DFT results

Compound, Symmetry, Method, Remark, Calculated band gap [eV]
Rb₄CeAc₃S₈, R3̄m, HSE06 hybrid DFT, -, 3.32
matlockite-type BaClF, P4/nmm, GW (G0W0 from r2SCAN), -, 8.62
Cs₂Sc₂HfTe₆, C2/m, r2SCAN+rVV10, -, 0.78
Pd₃PtAs₈, R3̄, HSE06 hybrid DFT, -, 0.00
Cd3GeSe2F6, C2/m, HSE06 hybrid DFT, -, 3.03
Rb₂USe₃S, Immm, r2SCAN+rVV10, -, 0.38
fergusonite holmium orthotantalate, C2/c, HSE06 hybrid DFT, 4f levels left out, 5.75
Cs₂Cu₃ScF₁₂, C2/m, HSE06 hybrid DFT, -, 0.00
Li₃Mn₂NpS₆, C2/m, HSE06 hybrid DFT, -, 0.00
C₁₄H₁₀ClNO₃S, P1̄, HSE06 hybrid DFT, -, 3.60
CoRhGaAl, F4̄3m, r2SCAN meta-GGA, -, 0.00
CsCdPuS₃, Cmcm, HSE06 hybrid DFT, -, 2.35